Computed values

Compound	Space group	Case	Functional	Remark	Quadrupole coupling eQVzz/h of ⁹³Nb [MHz]
monoclinic HfO2	P21/c	Mg on Hf's site next to Nb on Hf's site, charge 0, spin 1/2, about C1 symmetry, nucleus: Nb with 7 O at 1.84 to 2.31 Å, part of the defect, 4.24 Å from the atom with the most spin	r2SCAN on HSE06 geometries	not checked against measurements; this charge is never the stable one	-50.7